Compound & Space group & Theory & Result \\
\hline
CsNa2PuI6 & R3 & r²SCAN+rVV10 & closest Pu–I contact distance 3.11 Å; closest Na–I contact distance 3.15 Å; closest Cs–I contact distance 3.68 Å \\
Sr2SiS4 & #62 & r²SCAN+rVV10 & closest Si–S contact distance 2.12 Å; closest Sr–S contact distance 2.90 Å \\
MgMn4O4F6 & #1 & r²SCAN+U & closest Mn–F contact distance 1.87 Å; closest Mn–O contact distance 1.87 Å; closest Mg–F contact distance 1.92 Å \\
Ag(AsF6)F & #74 & r2SCAN meta-GGA & closest As–F contact distance 1.71 Å; closest Ag–F contact distance 2.01 Å \\
La5Bi3Br & #193 & r²SCAN+rVV10 & closest La–Br contact distance 3.17 Å; closest La–Bi contact distance 3.34 Å; nearest-neighbour spacing d(La–La) 3.40 Å \\
ordered Mg0.5Zn0.5Zr3 & #200 & r2SCAN meta-GGA & nearest-neighbour spacing d(Zr–Zr) 2.74 Å; closest Zr–Zn contact distance 3.10 Å; closest Mg–Zr contact distance 3.12 Å \\
C14H21NO3 & #4 & r²SCAN+rVV10 & closest H–N contact distance 1.04 Å; closest C–H contact distance 1.08 Å; closest C–O contact distance 1.25 Å; nearest-neighbour spacing d(C–C) 1.38 Å \\
ZrTi12Sn3 & #47 & r2SCAN meta-GGA & nearest-neighbour spacing d(Ti–Ti) 2.57 Å; closest Ti–Sn contact distance 2.91 Å; closest Zr–Ti contact distance 2.92 Å \\
LiCuPaS3 & #11 & r2SCAN meta-GGA & closest Cu–S contact distance 2.28 Å; closest Li–S contact distance 2.51 Å; closest Pa–S contact distance 2.71 Å \\
Ca2ZnAs2 & #72 & r2SCAN meta-GGA & closest Zn–As contact distance 2.53 Å; closest Ca–As contact distance 2.97 Å \\
Na4AgBr5 & #71 & r²SCAN+rVV10 & closest Ag–Br contact distance 2.89 Å; closest Na–Br contact distance 2.91 Å \\
Gd8CrTe13Cl & #36 & r²SCAN+rVV10 & closest Cr–Te contact distance 2.69 Å; closest Gd–Cl contact distance 2.81 Å; closest Gd–Te contact distance 3.08 Å \\
Sc6ZnAl3 & #11 & r2SCAN meta-GGA & closest Sc–Zn contact distance 2.76 Å; closest Sc–Al contact distance 2.86 Å \\
Ti4TaZn3 & P4/mmm & r2SCAN meta-GGA & closest Ti–Zn contact distance 2.73 Å; closest Ti–Ta contact distance 2.80 Å \\
Pd6Al5 & #71 & r2SCAN meta-GGA & closest Pd–Al contact distance 2.56 Å \\
Sc2Au3Al5 & Cmc21 & r2SCAN meta-GGA & closest Au–Al contact distance 2.52 Å; closest Sc–Au contact distance 2.78 Å; closest Sc–Al contact distance 2.95 Å \\
YCoSn & #12 & r2SCAN meta-GGA & closest Co–Sn contact distance 2.51 Å; closest Y–Co contact distance 2.66 Å \\
ZnCo3F8 & #21 & r²SCAN+U & closest Zn–F contact distance 2.02 Å; closest Co–F contact distance 2.04 Å \\
CuRh2F11 & #45 & r²SCAN+rVV10 & closest Rh–F contact distance 1.83 Å; closest Cu–F contact distance 1.88 Å \\
Y3ReO8 & P21/c & r2SCAN meta-GGA & closest Re–O contact distance 1.79 Å; closest Y–O contact distance 2.18 Å \\
eta-Nb3Fe3N & #227 & r2SCAN meta-GGA & closest Nb–N contact distance 2.16 Å; nearest-neighbour spacing d(Fe–Fe) 2.45 Å \\
CsTl(BH4)2 & #166 & r2SCAN meta-GGA & closest B–H contact distance 1.23 Å; closest Tl–H contact distance 2.91 Å; closest Cs–H contact distance 3.04 Å \\
VFeAs2 & Pmc21 & r2SCAN meta-GGA & closest Fe–As contact distance 2.41 Å; closest V–As contact distance 2.49 Å \\
hexagonal dipotassium hexafluoromanganate & - & r²SCAN+U & closest Mn–F contact distance 1.81 Å; closest K–F contact distance 2.81 Å \\
Na2BaNpF8 & #119 & r2SCAN meta-GGA & closest Np–F contact distance 2.28 Å; closest Na–F contact distance 2.50 Å; closest Ba–F contact distance 2.60 Å \\
Ti2Sb & I4/mmm & r2SCAN meta-GGA & closest Ti–Sb contact distance 2.77 Å; nearest-neighbour spacing d(Ti–Ti) 2.79 Å \\
Zr8Co2IrCu & #21 & r2SCAN meta-GGA & closest Zr–Co contact distance 2.73 Å; closest Zr–Ir contact distance 2.75 Å; closest Co–Cu contact distance 2.76 Å; closest Zr–Cu contact distance 2.77 Å \\
tin(II) oxide & #87 & r²SCAN+rVV10 & closest Sn–O contact distance 2.10 Å \\
L21 MgNi2Sn & - & r2SCAN meta-GGA & closest Mg–Ni contact distance 2.65 Å; closest Ni–Sn contact distance 2.65 Å \\
K2CaPbBr6 & #14 & r²SCAN+rVV10 & closest Ca–Br contact distance 2.87 Å; closest Pb–Br contact distance 3.00 Å; closest K–Br contact distance 3.24 Å \\
NaInTiCl6 & #149 & r²SCAN+U+rVV10 & closest Ti–Cl contact distance 2.36 Å; closest Na–Cl contact distance 2.73 Å; closest In–Cl contact distance 3.05 Å \\
CaTa3S6 & #193 & r2SCAN meta-GGA & closest Ta–S contact distance 2.47 Å; closest Ca–S contact distance 2.80 Å \\